Computed values

We ran r2SCAN+rVV10 on tetragonal (P42/nmc) HfO2 (clamped to the polar phase's (101) plane at 0% biaxial strain, in its own lowest orientation) and found that its average effective coordination number of Hf is 6.6, its average first-shell bond length of Hf is 2.137 Å, its average effective coordination number of O is 3.3 and its average first-shell bond length of O is 2.137 Å. We ran r2SCAN+rVV10 on non-polar orthorhombic (Pbcn) Hf0.5Zr0.5O2 (stress-free, one quasi-random Hf16Zr16O64 cell) and found that its average effective coordination number of Hf is 5.8, its average first-shell bond length of Hf is 2.082 Å, its average effective coordination number of Zr is 5.8, its average first-shell bond length of Zr is 2.095 Å, its average effective coordination number of O is 2.9 and its average first-shell bond length of O is 2.088 Å.